DFT results

[HSE06] baddeleyite-type hafnium oxide, vacancy–carbon defect pair (V_O–C_O), lowest-energy structure taken separately for each charge (remark: its two charges lie on unlike sites or axes; not checked against measurements): (-1/-2) charge transition level above the VBM = 4.83 eV, ∂(ε(-1/-2) − E_VBM)/∂P = 8 meV/GPa, rate of change with pressure of E_C − E_T for the (-1/-2) level = -8 meV/GPa